DFT results

Crystal & Case & Functional & Remark & Result \\
\hline
Ru(0001): cyclo[CH$_2$CH$_2$CH$_2$CH$_2$CHCH]* → cyclo[CH$_2$CH$_2$CH$_2$CHCHCH]* + H* & - & rev-vdW-DF2 & not checked against measurements & ΔE$_r$ (each adsorbed species calculated separately) -0.66 eV \\
the gas-phase dissociative ionization e⁻ + Ga(NEtMe)3 → Ga(NEtMe)2⁺ + NEtMe + 2 e⁻ & - & r2SCAN-D4//ωB97X-D3(BJ) & not checked against measurements & E$_{th}$ (thermochemical, 0 K) 8.69 eV \\
reaction RhCp(CO)2(g) + 2 Al(CH3)2Cl(g) → RhAl(s) + Al(CH3)Cl2(g) + CpH(g) + 3/2 C2H2(g) + 2 CO(g) + 5/2 H2(g) & - & r2SCAN+rVV10//rev-vdW-DF2 & this method missed its lab check, putting depositions too far uphill & electronic energy of reaction 4.52 eV; Gibbs reaction energy at 200 °C, all gases at 1 bar each 1.06 eV; Gibbs reaction energy at 300 °C, all gases at 1 bar each 0.47 eV; Gibbs reaction energy at 400 °C, all gases at 1 bar each -0.12 eV \\
initially bare amorphous InGaZnO4, after adsorbing 12.0 HF per nm² & 1.16 nm² cell & r2SCAN+rVV10 & a rebuilt layer, which a real surface needn't reach; one patch of a glass that a learned potential made & pre-modification mean Bader charge, lifted surface O bonded to 2 added H -1.27 e; post-modification mean Bader charge, lifted surface O bonded to 2 added H -1.24 e; ⟨d(O–Zn)⟩ before modification (unbroken back bonds, lifted surface O bound to 2 added H) 1.866 Å; mean interatomic distance r(O–Zn) in the modified structure for intact back bonds of outward-displaced surface O coordinated by 2 added H 1.979 Å \\